DFT results

| Compound | System | Method | Result |
|---|---|---|---|
| α-cristobalite SiO2(101) with 4.9 × 10¹⁴ F atoms/cm² | recoil ejection of F from the surface, momentum imparted along the outward normal to the topmost atom, F, held to the surface by 1 F-Si bond, 1.63 nm² surface cell at 0 K | DFT-r2SCAN | F–Si bond length to the surface before the recoil 1.57 Å; Bader partial charge on the recoil fluorine atom before it is kicked -0.83 e; mean Bader charge on the bonded Si neighbors before the kick 3.24 e |
| Si(100)-(2×1) surface with one OH and one H per dimer (all OH on one side of the dimer row) after substitution of F for OH at 1.7 sites/nm² | recoil ejection of F from the surface, T = 0 K, cell area A = 1.18 nm², outward recoil ⊥ surface, F bound to 1 surface Si, height −0.66 Å relative to the topmost atom | DFT-r2SCAN | F–Si bond length to the surface before the recoil 1.62 Å; Bader partial charge on the recoil fluorine atom before it is kicked -0.86 e |
| Si0.5Ge0.5(100)-(2×1), with one H on each dimer atom, then modified (H replaced by F: 1.6 per nm²) | recoil ejection of F from the surface, momentum imparted along the outward normal to the topmost atom, F, held to the surface by 1 F-Si bond, 1.22 nm² surface cell at 0 K | DFT-r2SCAN | F–Si bond length to the surface before the recoil 1.62 Å; Bader partial charge on the recoil fluorine atom before it is kicked -0.86 e |